Simulation summary

## La₄RhCu [#11]
DFT-r2SCAN results
shear modulus: 14.8 GPa
Young's modulus of elasticity: 39.1 GPa
Poisson ratio: 0.32
density ρ: 6.70 g/cc
incompressibility K: 34.6 GPa
universal anisotropy index (5G_V/G_R + K_V/K_R − 6): 0.81